| crystal | space group | theory | distance to the next valence band of its spin [eV] |
|---|---|---|---|
| orthorhombic Mg3Mn4O7 | #71 | r2SCAN+U | 0.00 |
| monoclinic CaNi(SO4)2 | #12 | r2SCAN+U | 0.06 |